DFT results

Crystal; Space group; System; Method; Result
tetragonal Ta₅VAu₂; P4̄m2, No. 115; -; MACE-MPA-0 (machine-learned potential); volume 17 Å³/atom
orthorhombic In₅N₂Sb₃; Imm2, No. 44; +1.6% uniaxial strain along [010]; PET-OMAD-S (machine-learned potential); "energy relative to the unstrained cell 1.324 meV/atom; uniaxial stress, positive in tension 1.160 GPa"